DFT results

formula	case	theory	remark	binding energy (positive if bound) relative to a free H atom and a free OH radical (charge 0 before and after) [eV]	binding energy (positive if bound) relative to a free H atom and a free OH radical (Fermi level at the VBM of Si) [eV]	binding energy (positive if bound) relative to a free H atom and a free OH radical (Fermi level at mid-gap of Si) [eV]	binding energy (positive if bound) relative to a free H atom and a free OH radical (Fermi level at the CBM of Si) [eV]
O vacancy with added H and OH near the interface of SiO2 on Si(001) (model 3)	0.3 Å into the Si from interface 1	HISS	one site in one model; a lower structure may be missing; not checked against measurements	6.61	6.61	6.61	6.61